## hydroxylated (111) surface of bixbyite-type Y2O3 with a bridging OH coverage of 3.1 nm⁻², O atom (in ClMoO2; bonded to Mo, and to Y of the surface) of reacted MoO2Cl2 (split into ClMoO2 (on O and Y) and Cl (on Y)), coverage = 0.52/nm2
r2SCAN+rVV10 results
remark: other products may be lower
d_O-Mo: 1.75 Å
O–Y bond length to the surface: 2.50 Å
height h above the top non-H atom of the adsorbate-free slab: 1.1 Å

## OH/Si(111) (1 ML, atop), O atom (in Cl2MoO2; bonded to Mo, and to 2 Si of the surface) of reacted MoO2Cl2 (split into Cl2MoO (on O) and O (on Si)), coverage = 0.87/nm2
r2SCAN+rVV10 results
remark: an idealized termination; other products may be lower
d_O-Mo: 2.30 Å
shortest O–Si bond length to the surface: 1.68 Å
longest O–Si bond length to the surface: 1.72 Å
height h above the top non-H atom of the adsorbate-free slab: -1.2 Å